Calculated properties

At the DFT (r2SCAN) level, Ca₂CuAu₃Sn₄ (P4̄m2) shows a first-neighbor distance r(Au–Sn) of 2.64 Å, a first-neighbor distance r(Cu–Sn) of 2.68 Å and a first-neighbor distance r(Ca–Sn) of 3.41 Å.